PBE predicts that rock-salt ScSe in Fm-3m has an average DOS within approximately ±0.2 eV of the Fermi level of 0.592 states/eV per atom and an average band velocity magnitude at EF of 6.667 10⁵ m/s.
r2SCAN predicts that the (10-11) facet of Os in P63/mmc, hexagonal (12.5 Å thick film) has an average DOS within approximately ±0.2 eV of the Fermi level of 0.784 states/eV per atom.
PBE predicts that the (10-10) facet of AlIn2P3 in P-3m1, trigonal (9.9 Å thick film) has an average DOS within approximately ±0.2 eV of the Fermi level of 0.263 states/eV per atom.
PBEsol gives the (110) facet of AlZnV2 in P4/mmm, tetragonal (5.5 Å thick film) an average DOS within approximately ±0.2 eV of the Fermi level of 1.098 states/eV per atom.
r2SCAN+SOC predicts that MoW5 in Cmmm, orthorhombic has an average DOS within approximately ±0.2 eV of the Fermi level of 0.392 states/eV per atom.
LDA predicts that the (001) surface of Ni3Zn2Sn2 in C2/m (9.4 Å film) has an average DOS within approximately ±0.2 eV of the Fermi level of 0.544 states/eV per atom.
PBE gives the (11-20) facet of NbSiC2 in R3m, rhombohedral (9.6 Å thick film) an average DOS within approximately ±0.2 eV of the Fermi level of 0.322 states/eV per atom.
AM05 predicts that the (001) surface of fcc Ir in Fm-3m (5.8 Å film) has an average DOS within approximately ±0.2 eV of the Fermi level of 1.236 states/eV per atom.
WC gives the (110) facet of ordered W0.5Mo0.5Si2 in Cmme, orthorhombic (3.9 Å thick film) an average DOS within approximately ±0.2 eV of the Fermi level of 0.519 states/eV per atom.
RPBE gives Al3Cu4 in R-3m, rhombohedral an average DOS within approximately ±0.2 eV of the Fermi level of 0.305 states/eV per atom.
LDA predicts that the (11-20) facet of Si3C in R3m, rhombohedral (8.2 Å thick film) has an average DOS within approximately ±0.2 eV of the Fermi level of 0.290 states/eV per atom.
PBEsol predicts that a (0001) surface slab of Zr3CN (thickness ~10 Å, Si replacing the outermost C atoms) has an average DOS within approximately ±0.2 eV of the Fermi level of 0.820 states/eV per atom.
LDA (VWN) predicts that a nanosheet of 1T-NbS2 (5 ML) has an average DOS within approximately ±0.2 eV of the Fermi level of 0.561 states/eV per atom.
PBEsol predicts that the (110) facet of AgMg2Li in Fm-3m, cubic (9.4 Å thick film) has an average DOS within approximately ±0.2 eV of the Fermi level of 0.421 states/eV per atom.
PBE predicts that the (11-20) facet of Al4Ti in R-3m, rhombohedral (5.9 Å thick film) (remark: doubtful) has an average DOS within approximately ±0.2 eV of the Fermi level of 0.712 states/eV per atom.
PBEsol predicts that the (100) surface of Cu3SbSe4 in I-42m (5.6 Å film) has an average DOS within approximately ±0.2 eV of the Fermi level of 0.466 states/eV per atom.
PBEsol predicts that Pb2CGe in R3m has an average DOS within approximately ±0.2 eV of the Fermi level of 0.263 states/eV per atom and an average band velocity magnitude at EF of 5.626 10⁵ m/s.
PBEsol predicts that the (10-10) facet of PdFe in R-3m, rhombohedral (5.4 Å thick film) has an average DOS within approximately ±0.2 eV of the Fermi level of 0.920 states/eV per atom, a spin polarization near the Fermi level of -61.92 % and a maximum local spin moment of 2.992 Bohr magnetons.
PBE gives a (001) surface slab of WSi2 (approximately 12 Å thick) an average DOS within approximately ±0.2 eV of the Fermi level of 0.511 states/eV per atom.
PBEsol predicts that the (10-10) facet of Nb2N3 in P-3m1, trigonal (5.2 Å thick film) (remark: doubtful) has an average DOS within approximately ±0.2 eV of the Fermi level of 0.166 states/eV per atom.
PBE gives ordered Hf0.5Zr0.5N in P4/mmm, tetragonal an average DOS within approximately ±0.2 eV of the Fermi level of 0.321 states/eV per atom and an average band velocity magnitude at EF of 9.789 10⁵ m/s.
PBE gives the (111) facet of NiCu3 in Pm-3m, cubic (4.1 Å thick film) (remark: doubtful) an average DOS within approximately ±0.2 eV of the Fermi level of 0.661 states/eV per atom.
r2SCAN predicts that ZrNbN2 in P-6m2, hexagonal has an average DOS within approximately ±0.2 eV of the Fermi level of 0.373 states/eV per atom and an average band velocity magnitude at EF of 4.318 10⁵ m/s.
PBE predicts that ZrN in P63/mmc has an average DOS within approximately ±0.2 eV of the Fermi level of 0.334 states/eV per atom and an average band velocity magnitude at EF of 5.810 10⁵ m/s.
PBE gives the (111) facet of PdSe2 in Pa-3, cubic (3.6 Å thick film) an average DOS within approximately ±0.2 eV of the Fermi level of 1.008 states/eV per atom.
r2SCAN predicts that the (100) facet of RuC2 in Pmmn, orthorhombic (3.8 Å thick film) has an average DOS within approximately ±0.2 eV of the Fermi level of 0.778 states/eV per atom.
PBEsol predicts that ThCr2Si2-type BaPd2As2 in I4/mmm has an average DOS within approximately ±0.2 eV of the Fermi level of 0.434 states/eV per atom.
LDA predicts that Pt4Os in R-3m, rhombohedral has an average DOS within approximately ±0.2 eV of the Fermi level of 1.210 states/eV per atom.
PBEsol+SOC predicts that the (010) facet of WNb in Cmmm, orthorhombic (6.8 Å thick film) has an average DOS within approximately ±0.2 eV of the Fermi level of 1.033 states/eV per atom.
PBE predicts that the (11-20) facet of ordered Ta0.5Nb1.5Mo in P-3m1, trigonal (4.6 Å thick film) has an average DOS within approximately ±0.2 eV of the Fermi level of 1.285 states/eV per atom.
PBE predicts that the (11-20) surface of Ti2CN in R-3m (7.6 Å film) has an average DOS within approximately ±0.2 eV of the Fermi level of 0.349 states/eV per atom.
PBE gives the (101) facet of AuAg in P4/mmm, tetragonal (9.4 Å thick film) an average DOS within approximately ±0.2 eV of the Fermi level of 0.306 states/eV per atom.